First-principles data

Sc2Y3AlN6 (Cmmm)
functional: PBEsol
bulk modulus B: 186 GPa

monoclinic Zn2Cd2STe2Se (Pm)
functional: LDA
remark: without LO-TO splitting
top zone-centre optical mode: 287 1/cm

triclinic AlSnRbF6 (P1)
functional: PBEsol
elastic-constant Debye temperature TD: 232.5 K

cubic VGaFe2 (Fm-3m), -1.5% biaxial strain in the (001) plane
functional: r²SCAN
density ρ: 8.657 g cm⁻³
mean nearest-neighbour distance: 2.437 Å
shortest bond length from Ga to its first coordination sphere: 2.437 Å
longest Ga bond length in the first coordination shell: 2.437 Å
strain along the (001) plane normal: 1.182 %

monoclinic Pt7PdGe2 (Cm)
functional: PBEsol
average volume per atom: 15.8 A^3/atom

orthorhombic B4PAs2Sb (Pmm2)
functional: GFN1-xTB (tight binding)
bulk modulus B: 150 GPa

PbV2O6 (P-31m)
functional: SevenNet-l3i5 (machine-learned potential)
average volume per atom: 13.3 A^3/atom

trigonal Al9Sc2Zr (P-3m1)
functional: LDA
remark: doubtful
alloy formation enthalpy from the Pm-3m parent compounds ScAl3 and ZrAl3: -2.895 meV/atom